DFT results

Within r²SCAN+SOC, a Sn substitutional on As (next to 3 Ga and 1 In) in ordered In₀.₅Ga₁.₅NAs in Pm (site fraction 1/8) (remark: doubtful: it includes the strain energy of another functional's geometry) is found to have a substitution energy of 2.13 eV.